Simulation summary

Q: What does PBE0-D3(BJ) on r2SCAN+rVV10 geometries give for one Ne atom in organosilicate glass (SiCOH) with one methyl group to each Si (modelled as Si22C22O33H66) (at one cell's bottleneck, centred 1.56 Å from the nearest atom of the undisturbed glass, closest contact Ne to H 2.48 Å) (remark: not checked against measurements; the glass is a bond-switching model)?
A: The percolation barrier for permeation through the glass, measured from the free gas is 0.09 eV and the E<sub>a</sub> for diffusion (highest transition state on the easiest route through the glass vs. the most stable site) is 0.16 eV.

Task: estimate the PBE0-D3(BJ)/SMD//B3LYP-D4 with no outer waters and a literature proton hydration energy result for the solution equilibrium C<sub>2</sub>H<sub>2</sub>O<sub>4</sub> ⇄ C<sub>2</sub>HO<sub>4</sub>⁻ + H⁺ (solvent: water) (ligand, in any protonation state: oxalate) (remark: the same calculation in ωB97M-V/SMD missed its lab check; the method's mean absolute error on like measurements is 3.8 log units).
Answer: acid dissociation exponent at 25 °C 0.2

Q: What does GGA-PBEsol give for rutile TiO2 with 1 Si for Ti in 8 formula units ((101) film clamped to the lattice of SnO2, space group P1, the ideal rutile cell's axes) (remark: not checked against measurements; undoped rutile TiO2 comes out much too soft; includes local shifts around the defects)?
A: The mean Ti polar displacement along the a axis is 0.035 angstrom, the mean polar displacement Δ_Ti along b is 0.008 angstrom and the average polar shift of Ti in the c direction is 0.003 angstrom.

Q: What does transition-state theory on rev-vdW-DF2//r2SCAN+rVV10 give for the etch step (*Ge)(*GeH)(*Si)Si(OH) + H2O(g) → (*Ge)(*Si)Si(OH)2 + *GeH2 (H2O breaking the Si-Ge dimer bond) on (100)-oriented Si<sub>0.5</sub>Ge<sub>0.5</sub> with every surface dimer passivated as Si–OH and Ge–H, on alternate sides of the dimer row (reactant geometry at Si: r(Si–O) = 1.66, r(Si–Si) = 2.36, r(Si–Ge) = 2.40 and 2.46 Å, scissile bond 2.46 Å, A<sub>cell</sub> = 1.22 nm²) (remark: r2SCAN+rVV10 missed its lab check on barriers; one random arrangement of the alloy)?
A: The log base 10 of the number of barrier crossings per second per open site from the gas at 25 °C and 1 Torr is -9.8, the log base 10 of the number of barrier crossings per second per open site from the gas at 250 °C and 1 Torr is -4.6, the log base 10 of the number of barrier crossings per second per open site from the gas at 600 °C and 1 Torr is -1.7, the log10 of the rate constant in s⁻¹ for reaction from the adsorbed state at 25 °C is -9.6, the log10 of the rate constant in s⁻¹ for reaction from the adsorbed state at 250 °C is -0.3 and the log10 of the rate constant in s⁻¹ for reaction from the adsorbed state at 600 °C is 4.6.

Q: What does r²SCAN give for the B impurity in a Σ13 [001](510) symmetric tilt boundary of BCC Mo (interstitial site, solute coverage 1.32 atoms/nm²)?
A: The minimum B-Mo internuclear distance is 2.33 angstrom, the Q<sub>Bader</sub> of solute B is -1.14 e and the Δδ<sub>n</sub> (normal expansion, relative to clean GB) is 0.05 angstrom.

Q: What does r2SCAN on r2SCAN+rVV10 geometries give for the reaction Si-H + H2O → Si-OH + H2 of one molecule with one Si-H bond in hydrogenated amorphous silicon carbide (SiC:H) with 42% H (modelled as Si40C44H60) (at one 1.49 Å bond picked for a low transition state, with the attacked Si bonded to H at 1.49, C at 1.86, C at 1.90 and C at 1.92 Å, and the leaving H to 1 Si) (remark: not checked against measurements; the glass is a bond-switching model)?
A: The energy of the pre-reaction complex relative to the gas-phase molecule and the bare glass is -0.24 eV.

Q: What does r2SCAN-D4/SMD//B3LYP-D4 give for the Si–Si bond-breaking reaction of NH<sub>4</sub>⁺/F⁻ with SiH(SiH<sub>3</sub>)<sub>2</sub>-SiH<sub>3</sub>, a cluster model for silicon, in water (3 more waters included explicitly, 1 mol dm⁻³ etchant with its components already associated, proceeds associatively) (remark: this method missed its lab check)?
A: The relative free energy of the product complex (PC) at 25 °C, with the sum of the isolated reactants set to zero is -1.6 kJ/mol.

Task: estimate the r2SCAN+rVV10 result for a Si atom (in Cl2Si; bonded to 2 Cl, and to 3 Rh of the surface) of reacted SiH2Cl2 (split into Cl2Si (on Rh) and 2 × H (on Rh)) on clean Rh(111) (surface concentration Γ = 1.01 nm⁻²) (remark: other products may be lower).
Answer: min. Si-Cl bond distance 2.05 angstrom, longest Si–Cl bond length 2.16 angstrom, shortest Si–Rh_surf bond distance 2.26 angstrom, length of the longest bond from silicon to surface rhodium 2.74 angstrom and height above the topmost non-hydrogen atom of the adsorbate-free surface 1.9 angstrom

Task: estimate the B2GP-PLYP-D3(BJ)//ωB97X-D3(BJ) result for gaseous RuCl3(NH2) (name: amidotrichlororuthenium).
Answer: electronic energy of the triplet state with respect to the singlet state 0.31 eV

Task: estimate the HSE result for N on O's site in amorphous InGaZnO4 of low density (5.53 g/cm³) (at an O site originally bonded to Zn at 1.96 Å, In at 2.05 Å, In at 2.07 Å) (remark: a learned potential made the glass; not checked against measurements, and a related check on crystals missed; the RPA puts such levels lower in energy; one site in one model; includes a lasting rearrangement of the glass).
Answer: (+1/-1) charge transition level below the CBM 1.07 eV

Q: What does optB88-vdW//rev-vdW-DF2 give for the SiH<sub>3</sub>SiH<sub>2</sub>SiH<sub>2</sub>* → SiH<sub>2</sub>SiH<sub>2</sub>* + SiH<sub>3</sub>* step on the Si-terminated PtSi(011) surface, indexed with b < a < c (remark: the same calculation in rev-vdW-DF2 missed its lab check)?
A: The forward activation barrier from the adsorbed reactant is 0.61 eV.

Task: estimate the r2SCAN-D4//ωB97X-D3(BJ) result for the gas-phase dissociation Bi(vinyl)2 → Bi(vinyl) + C2H3 (remark: not checked against measurements).
Answer: bond dissociation energy (BDE) at 0 K 2.04 eV

Q: What does HSE06 ΔSCF on r2SCAN geometries give for an In atom (with a share of the trapped electrons; neighbours O at 2.16, 2.23, 2.33 and 2.64 Å; nearest metal In at 3.03 Å; 3.27 Å from the defect) at an O vacancy holding one H (charge -1; as H on metal; the missing O was bonded to 2 In and 1 Ga; nearest metals Ga at 2.0 Å, In at 2.7 Å, In at 3.0 Å, In at 3.1 Å and In at 3.4 Å) in amorphous InGaZnO_x (In/Ga/Zn molar ratio 10/1/1) (remark: not checked against measurements; a learned potential made the glass; it may ionize in a larger cell; metals trap two of the electrons, and in HSE06 such forms are almost never as stable as charge +1; includes a lasting rearrangement of the glass; without the cell's charged background, about 0.2 eV higher per unit of positive charge)?
A: The XPS chemical shift ΔE<sub>b</sub> of the In 3d level relative to its mean in the defect-free film is -0.61 eV.

Q: What does RPBE on rescaled r2SCAN geometries give for the bound vacancy–carbon pair in cubic Ta (tantalum) [#229] (vacancies in thermal equilibrium, CH<sub>4</sub> and H<sub>2</sub> partial pressures of 1 bar each, neglecting compound formation) (remark: not checked against measurements)?
A: The log10 of the equilibrium concentration of dissolved C in atoms per host atom at 100 °C is -26.7, the log10 of the equilibrium concentration of dissolved C in atoms per host atom at 400 °C is -11.9 and the log10 of the equilibrium concentration of dissolved C in atoms per host atom at 800 °C is -4.8.

Task: estimate the harmonic transition-state theory on r2SCAN+rVV10//rev-vdW-DF2 result for the reaction Ir(CH2CHCH2)2* + H* → Ir(CH2CHCH2)* + CH3CHCH2* on Ir(111) (remark: the same calculation in rev-vdW-DF2 missed its lab check on barriers; the barrier may be far too high, as the path may not begin at the reactant's lowest pose).
Answer: log10 of the forward rate constant in site⁻¹ s⁻¹ at 200 °C and unit coverages -1.3, log10 of the forward rate constant in site⁻¹ s⁻¹ at 300 °C and unit coverages 1.2, log10 of the forward rate constant in site⁻¹ s⁻¹ at 400 °C and unit coverages 3.0 and log10 of the reverse reaction rate per site in s⁻¹ at unit coverages and 300 °C 3.9

Q: What does B2GP-PLYP-D3(BJ)//ωB97X-D3(BJ) give for the gas-phase dissociation InMe2(OPh) → InMe(OPh) + CH3 (remark: not checked against measurements)?
A: The bond dissociation energy (BDE) at 0 K is 2.60 eV.

Q: What does PBEsol on r2SCAN geometries give for an excess Ag atom in non-crystalline Ta<sub>2</sub>N (largest interstitial voids as initial sites, relaxed, arithmetic mean over sites) (remark: the same calculation in r2SCAN missed its lab check; a learned potential made the glass; other atoms move most in some hops; single hops understate the barrier to diffusion)?
A: The single-hop diffusion barrier, easiest hop is 2.14 eV and the saddle-point solution energy of the lowest-barrier hop vs. bulk Ag is 3.04 eV.

Task: estimate the HSE result for Re on In's site in zinc-blende InP [F-43m] (remark: spin-orbit coupling matters here, and is left out; less sure for a partly filled d or f shell).
Answer: (+1/0) charge transition level above the VBM 0.52 eV and (+1/0) charge transition level below the CBM 0.90 eV

Q: What does HSE give for N_O in amorphous In-Zn oxide (In:Zn = 2:1) (threefold O site in the pristine host with Zn at 1.90 Å and In at 2.05 and 2.08 Å, E<sub>F</sub> = E<sub>C</sub>, ½N<sub>2</sub> and ½O<sub>2</sub> as references) (remark: a learned potential made the glass; not checked against measurements, and a related check on crystals missed; one site in one model)?
A: The ΔE<sub>f</sub> (charge +1) is 4.61 eV.

Q: What does ωB97X-D3(BJ) give for gaseous FeH(CO)4⁺ (singlet, cation of: tetracarbonylhydridoiron)?
A: The widest C–Fe–H angle is 179 degrees.

Q: What does r2SCAN+rVV10 with HSE06 band edges give for the point defect Zr<sub>Sn</sub> in α-tin monoxide [#129] (remark: a further charge may be stable; this method missed its lab check)?
A: The highest stable charge state is 1 e and the lowest stable charge state is 0.00 e.

Task: estimate the r²SCAN result for an O atom (bonded to 1 In, 1 Ga and 2 Zn; 3.41 Å from the defect) at an O vacancy holding one H (charge +1; as H on metal; the missing O was bonded to 1 In, 1 Ga and 1 Zn; nearest metals In at 1.8 Å, Zn at 2.5 Å, Ga at 2.6 Å, In at 3.2 Å and Zn at 3.4 Å) in amorphous In-Ga-Zn oxide (In:Ga:Zn = 1:1:4) (remark: such values missed their lab check; a learned potential made the glass).
Answer: C_Q (e²qQ/h) of ¹⁷O -2.78 MHz and electric field gradient asymmetry parameter 0.42

Q: What does r2SCAN+rVV10 give for HfF<sub>4</sub> adsorbed on dehydrated a-SiO<sub>2</sub> with strained, exposed Si sites and a free OH density of 1.4 nm⁻² (coverage 0.69 per nm², reacted: split into HfF2 (on O) and 2 × F (on Si), 2 Hf-F bonds opened) (remark: this method missed its lab check; one small patch, and a learned potential made the glass; the surface is metastable, as it has a lower form; other products may be lower)?
A: The adsorption energy of the reacted state relative to the gas-phase molecule (negative if exothermic) is -4.75 eV.

Task: estimate the ωB97M-V//ωB97X-D3(BJ) result for the gas-phase electron–IrHF<sub>3</sub> collision process yielding the IrHF<sub>2</sub>⁺ fragment ion, a neutral F atom and 2 free electrons (remark: not checked against measurements).
Answer: thermodynamic threshold (T = 0 K) 13.25 eV